Computed values

According to r²SCAN+rVV10, the reaction Ru(C6H6)(chd) → Ru(chd)* + C6H6* (Ru(C6H6)(chd) = (benzene)(1,3-cyclohexadiene)ruthenium) at a full inhibitor layer of aniline (bound by aniline → C6H6N* + ½ H2; 1.9 per nm²) on bare Ru(0001) surface (1.57 nm² cell) (remark: not checked against measurements; from a constrained structure, not a true saddle; the inhibitors move aside, over an unknown barrier; the top may be a constrained point on the way into the layer) has a ΔE‡ relative to the separated reactants of 0.31 eV and a transition-state energy difference between the inhibited and uninhibited surfaces (inhibited − uninhibited, each at its best site) of 3.41 eV.